Simulation summary

Task: estimate the PW91 result for ordered Ba0.25Sr0.75SnO3 [P-42m] (remark: doubtful: it includes the strain energy of another functional's geometry).
Answer: energy of mixing from SrSnO3 and BaSnO3 in the I4/mcm structure 4.966 meV/atom